| Compound | Symmetry | System | Functional | Energy of formation [eV per atom] | experimental value |
|---|---|---|---|---|---|
| AlCu | Pm-3m | relaxed from P4/mmm | PBEsol | -0.2 | AlCu (C2/m): formation enthalpy -0.212 eV/atom (298 K) |